Calculated properties

Crystal; Space group; Case; Functional; Remark; Result
AgCl3InLi; Imm2, orthorhombic; -; DFT (PBEsol); -; average volume per atom 23.0 Å3/atom
AgCl6Na2Sc; R-3, rhombohedral; -; DFT-LDA; -; average volume per atom 22.7 Å3/atom
KLi2Sb; R-3m, rhombohedral; -; PET-OMAD-S+D3(BJ) (machine-learned potential); doubtful; "orientation-averaged phonon thermal conductivity at room temperature 2.969 W/m·K; 300 K lattice thermal conductivity (LTC) transverse to the c axis 3.924 W/m·K; phonon thermal conductivity along the c-axis at room temperature 1.061 W/m·K; isotropic average of the lattice thermal conductivity tensor at room temperature in the absence of isotopic disorder 3.030 W/m·K"
GaMgPt2; P4/mmm, tetragonal; on the lattice of Pt2AgGa; DFT-LDA; doubtful; average electron speed at the Fermi level 8.974 10⁵ m/s